Crystal, Case, Theory, Remark, Result
Ga on Hf's site near the interface of amorphous HfO2 on amorphous In3GaZn2O8, "2.0 Å into the amorphous HfO2 from interface 2, at a site bonded to 7 O", HISS, one site in one model; a metastable level in HSE06; involves a charge at which the stack's own anions bond to each other; the same calculation in HSE06 missed its lab check, +1/0 trap level above the valence band edge of amorphous In3GaZn2O8 2.37 eV
near-interface Zn_Al in an a-Al2O3/a-In3GaZn2O8 stack, "within a-Al2O3, 1.3 Å beyond interface 1, first shell of 4 O", TASK, one site in one model; one charge is only metastable; the glass itself may hold the carrier; includes a wider rearrangement of the stack; involves a charge at which the stack's own anions bond to each other; the same calculation in HSE06 missed its lab check, +1/0 trap level above the valence band edge of amorphous In3GaZn2O8 -0.33 eV; +1/-1 trap level above the valence band edge of amorphous In3GaZn2O8 -0.10 eV